Computed values

We ran r2SCAN linear response, Monte Carlo on MnVTe2 in R-3m (transition: Néel) and found that its Néel temperature by linear response is 183 K. In experiments on Mn0.5V0.5Te (alloy, NiAs type, P63/mmc), the Néel temperature is 205 K (neutron diffraction).